Simulation summary

formula & symmetry & case & expt. & functional & result \\
\hline
Ta$_2$GeC & No. 194 & - & - & r²SCAN & mass density 13.11 g/cc; formation energy ΔE$_{cp}$ relative to the most competing phases 1 meV atom⁻¹; cohesive energy E$_c$ 7.39 eV/atom; N(E$_F$) 0.29 per eV per atom \\
zincblende mercury selenide & - & - & density = 8.25 g/cm³ (300 K), cohesive energy = 1.82 eV per atom (298 K) & r2SCAN+rVV10 & mass density 8.00 g/cc; formation energy ΔE$_{cp}$ relative to the most competing phases 24 meV atom⁻¹; cohesive energy E$_c$ 1.95 eV/atom; N(E$_F$) 0.01 per eV per atom \\
cubic ruthenium tetroxide & - & - & RuO4 (orthorhombic): density = 3.29 g/cm³ (294 K) & r²SCAN & mass density 3.51 g/cc; formation energy ΔE$_{cp}$ relative to the most competing phases 55 meV atom⁻¹; cohesive energy E$_c$ 4.21 eV/atom \\
Fe$_2$Co$_3$Si & No. 164 & - & - & r²SCAN & mass density 7.85 g/cc; formation energy ΔE$_{cp}$ relative to the most competing phases 15 meV atom⁻¹; cohesive energy E$_c$ 5.03 eV/atom; N(E$_F$) 0.22 per eV per atom \\
Hf$_{14}$Al$_{28}$C$_{35}$Cl & No. 146 & NM calculation & - & r²SCAN & mass density 6.69 g/cc; cohesive energy E$_c$ 6.33 eV/atom; N(E$_F$) 0.074 per eV per atom \\
SrTeO4 & P21/c & no spin & - & r2SCAN+rVV10 & mass density 5.09 g/cc; cohesive energy E$_c$ 4.65 eV/atom \\
cadmium orthotellurate (Cd$_3$TeO$_6$) & No. 14 & - & - & r²SCAN & mass density 7.42 g/cc; formation energy ΔE$_{cp}$ relative to the most competing phases 10 meV atom⁻¹; cohesive energy E$_c$ 3.56 eV/atom \\
famatinite-type Cu$_3$SbSe$_4$ & - & - & density = 6 g/cm³ (298 K, pycnometric) & r²SCAN & mass density 5.77 g/cc; formation energy ΔE$_{cp}$ relative to the most competing phases -6 meV atom⁻¹; cohesive energy E$_c$ 3.28 eV/atom; N(E$_F$) 0.25 per eV per atom \\
YNiHg & No. 63 & - & - & r²SCAN & mass density 9.56 g/cc; formation energy ΔE$_{cp}$ relative to the most competing phases -8 meV atom⁻¹; cohesive energy E$_c$ 3.55 eV/atom; N(E$_F$) 0.59 per eV per atom \\
CoNiAs$_2$ & No. 164 & - & - & r²SCAN & mass density 8.05 g/cc; N(E$_F$) 0.573 per eV per atom \\
Gd2Ru2O7 & Fd-3m & - & - & r²SCAN & mass density 7.79 g/cc; formation energy ΔE$_{cp}$ relative to the most competing phases -14 meV atom⁻¹; cohesive energy E$_c$ 6.08 eV/atom \\
PtGa$_{24}$B$_7$N$_{32}$ & No. 1 & - & - & r²SCAN & mass density 6.04 g/cc; formation energy ΔE$_{cp}$ relative to the most competing phases 267 meV atom⁻¹; cohesive energy E$_c$ 4.75 eV/atom \\
titanium monoselenide (TiSe) & No. 187 & - & - & r2SCAN+rVV10 & mass density 6.22 g/cc; cohesive energy E$_c$ 5.13 eV/atom; N(E$_F$) 0.167 per eV per atom \\
SZO (SrZrO$_3$) & No. 63 & - & SrZrO3 (Pnma): density = 5.48 g/cm³ & r²SCAN & mass density 5.41 g/cc; formation energy ΔE$_{cp}$ relative to the most competing phases 7 meV atom⁻¹; cohesive energy E$_c$ 6.79 eV/atom \\
La$_4$Ga$_6$O$_{15}$ & No. 46 & - & - & r²SCAN & mass density 5.94 g/cc; formation energy ΔE$_{cp}$ relative to the most competing phases 12 meV atom⁻¹; cohesive energy E$_c$ 5.79 eV/atom \\
Ag2TiSe3 & C2/m & - & - & r²SCAN & mass density 6.22 g/cc; formation energy ΔE$_{cp}$ relative to the most competing phases 61 meV atom⁻¹; cohesive energy E$_c$ 3.66 eV/atom \\
LiZr$_{15}$Nb$_3$C$_{15}$ & No. 12 & NM calculation & - & r²SCAN & mass density 6.56 g/cc; cohesive energy E$_c$ 7.23 eV/atom; N(E$_F$) 0.353 per eV per atom \\
ordered Mg$_{0.75}$Hg$_{0.25}$S & No. 215 & - & - & r²SCAN & mass density 3.56 g/cc; formation energy ΔE$_{cp}$ relative to the most competing phases 34 meV atom⁻¹; cohesive energy E$_c$ 3.46 eV/atom \\
chromium uranate (CrUO$_4$) & No. 60 & - & - & r2SCAN+U & mass density 8.00 g/cc; formation energy ΔE$_{cp}$ relative to the most competing phases -31 meV atom⁻¹ \\
RhSn$_{11}$O$_{24}$ & No. 47 & - & - & r²SCAN & mass density 6.91 g/cc; formation energy ΔE$_{cp}$ relative to the most competing phases 20 meV atom⁻¹; cohesive energy E$_c$ 4.81 eV/atom \\
NbGa3 & Pm-3m & - & - & r²SCAN & mass density 7.90 g/cc; formation energy ΔE$_{cp}$ relative to the most competing phases 231 meV atom⁻¹; cohesive energy E$_c$ 3.85 eV/atom; N(E$_F$) 0.64 per eV per atom \\
Pd4Zn & R-3m & - & - & r2SCAN+rVV10 & mass density 11.30 g/cc; formation energy ΔE$_{cp}$ relative to the most competing phases 78 meV atom⁻¹; cohesive energy E$_c$ 4.11 eV/atom; N(E$_F$) 0.71 per eV per atom \\
NiS$_2$O$_6$F$_2$ & No. 148 & - & - & r2SCAN+U+rVV10 & mass density 3.03 g/cc; formation energy ΔE$_{cp}$ relative to the most competing phases -44 meV atom⁻¹ \\
tetragonal barium tungstate & - & - & density = 6.4 g/cm³ (tetragonal) & r²SCAN & mass density 6.33 g/cc; formation energy ΔE$_{cp}$ relative to the most competing phases -88 meV atom⁻¹; cohesive energy E$_c$ 6.42 eV/atom \\
Ni$_2$RhB & No. 63 & - & - & r²SCAN & mass density 9.54 g/cc; formation energy ΔE$_{cp}$ relative to the most competing phases 16 meV atom⁻¹; cohesive energy E$_c$ 5.46 eV/atom; N(E$_F$) 0.84 per eV per atom \\
Sr2Sb & I4/mmm & - & - & r2SCAN+rVV10 & mass density 4.43 g/cc; formation energy ΔE$_{cp}$ relative to the most competing phases 30 meV atom⁻¹; cohesive energy E$_c$ 3.29 eV/atom; N(E$_F$) 0.27 per eV per atom \\
KMgP$_3$O$_9$ & No. 188 & - & - & r²SCAN & mass density 2.67 g/cc; formation energy ΔE$_{cp}$ relative to the most competing phases 6 meV atom⁻¹; cohesive energy E$_c$ 5.29 eV/atom \\
indium bismuthide (InBi) & No. 129 & - & - & r2SCAN+rVV10 & mass density 8.82 g/cc; formation energy ΔE$_{cp}$ relative to the most competing phases 12 meV atom⁻¹; cohesive energy E$_c$ 2.62 eV/atom; N(E$_F$) 0.23 per eV per atom \\
LiCu$_{15}$P$_{16}$N$_{32}$ & No. 82 & - & - & r2SCANh & mass density 5.19 g/cc; formation energy ΔE$_{cp}$ relative to the most competing phases 0 meV atom⁻¹ \\
SiSe & Cmc21 & - & - & r2SCAN+rVV10 & mass density 3.64 g/cc; formation energy ΔE$_{cp}$ relative to the most competing phases 47 meV atom⁻¹; cohesive energy E$_c$ 4.09 eV/atom \\
Y3Rh & Pnma & no spin & - & r²SCAN & mass density 5.63 g/cc; cohesive energy E$_c$ 4.96 eV/atom; N(E$_F$) 1.233 per eV per atom \\
Ni2Mn3O8 & C2/m & - & - & r2SCAN+U+rVV10 & mass density 5.32 g/cc; formation energy ΔE$_{cp}$ relative to the most competing phases 37 meV atom⁻¹ \\